Calculated properties

ZnInGaO$_4$ (R3m), ordered atomic arrangement assumed, at 300 K in the relaxation time approximation by PBEsol (partly with r2SCAN force constants) + Boltzmann transport (3- and 4-phonon and isotope scattering) (remark: the real, disordered material conducts heat much less well) => phonon MFP Λ at κ$_{cum}$/κ$_L$ = 10% 8.2 nm, phonon MFP Λ at κ$_{cum}$/κ$_L$ = 50% 170 nm, phonon MFP Λ at κ$_{cum}$/κ$_L$ = 90% 2200 nm